Simulation summary

Compound, Space group, Case, Theory, Remark, Result, observed
Sb2Se3, Pnma, "2D form, 1L", HSE06@PBE, -, electron affinity χ 4.12 eV, Sb2Se3 (Pnma): electron affinity = 4.15 eV
ordered ZrS1.5Se0.5, -, 2D form, GFN1-xTB (tight binding), -, calculated E_g 0.87 eV, -
Ru2NiCu (11-20) surface, R-3m, 3.9 Å thin film, GGA-PBEsol, -, mean distance to the closest neighbouring atom 2.419 Å; separation of the film's two opposite outermost atomic planes 2.472 Å; minimum interatomic distance 2.341 Å, -
V2RhCoGe2 (100) surface, Pmn2_1, 3.7 Å thin film, r²SCAN, -, workfunction 4.66 eV, -
TiSi, Cmmm, "(010) surface, 6.2 Å film", GGA-PBE, -, average DOS within approximately ±0.2 eV of the Fermi level 0.732 states/eV per atom, -
ordered In0.2Ga0.8P0.2Sb0.8, Cm, -, SevenNet-0 (machine-learned potential), -, frequency of the lowest Γ-point optical mode (negative values denote imaginary frequencies) 40.41 1/cm, -
Co2NiSi6, P-3m1, "Zn substituting for Ni, 1 in 4", MACE-MPA-0 (machine-learned potential), -, substitution energy E_sub 3.10 eV, -
rock-salt ScN (110) surface, Fm-3m, 4.7 Å thin film, GGA-PBEsol, -, average DOS within approximately ±0.2 eV of the Fermi level 0.270 states/eV per atom, -
ordered Ga0.5Al0.5N (010) surface, Cm, 7.9 Å thin film, HSE06@PBE, -, calculated E_g 3.36 eV, -
NaHg2, -, "(10-10)-oriented film, ≈14 Å thick, Hg → Ag substitution at the outermost Hg sites", GGA-PBEsol, doubtful, average DOS within approximately ±0.2 eV of the Fermi level 0.395 states/eV per atom, -
ordered Ge0.5Si0.5O2 (100) surface, P2_1, 4.3 Å thin film, r²SCAN, -, electron affinity χ 3.74 eV, -
W2MoSi6, C222, "neutral molybdenum-site vacancy, relative to the pure elements, supercell of 36 atoms", PET-OMAD-S+D3(BJ) (machine-learned potential), -, energy of formation 3.53 eV, -
Hf2CuAl3 (010) surface, Cm, 8.6 Å thin film, GGA-PBEsol, -, surface energy σ 1.86 J m-2, -
Mg2ZnO3 (010) surface, Immm, 6.4 Å thin film, GGA-PBE, -, mean distance to the closest neighbouring atom 2.119 Å; separation of the film's two opposite outermost atomic planes 4.340 Å; minimum interatomic distance 2.089 Å, -
ZrTaC2, P4/mmm, "neutral tantalum-site vacancy, 32-atom host supercell", GGA-PBE, -, "avg. 1NN radial relaxation around the defect (+ outward, − inward) 0.121 Å; largest atomic shift in the host crystal 0.155 Å", -
ordered Ge0.25Si0.75, P3m1, "neutral germanium-site vacancy (site 1 of 3), 48-atom simulation cell, Si-rich chemical potentials", GGA-PBEsol, doubtful, energy of formation 3.24 eV, -